Simulation summary

Q: What does PBEsol on HSE06 geometries give for a F_O-La_Hf pair in o-hafnium oxide (space group No. 29) (charge -1, spin 1/2, on the O site with 3 Hf at a mean 2.10 Å, about C1 symmetry, nucleus: O with 4 Hf at 2.12 to 2.22 Å, 2.12 Å from the atom with the most spin) (remark: this charge is never the stable one; the electron may be partly the host's own)?
A: The Fermi contact hyperfine coupling a_iso of ¹⁷O is -6.10 MHz, the anisotropic part b of the ¹⁷O hyperfine interaction (A∥ = a_iso + 2b) is -6.60 MHz, the nuclear quadrupole coupling constant of ¹⁷O is 0.84 MHz and the atomic spin population (Voronoi partitioning) is 0.088 electrons.